- Ru6ZnSi in P4/mmm, No. 123, on the lattice of Fe6ZnSi: r²SCAN density of states within about 0.2 eV of the Fermi level 0.924 states/eV per atom
- VGe in P2_13, No. 198, on the lattice of TaGe: PBEsol density of states within about 0.2 eV of the Fermi level 0.677 states/eV per atom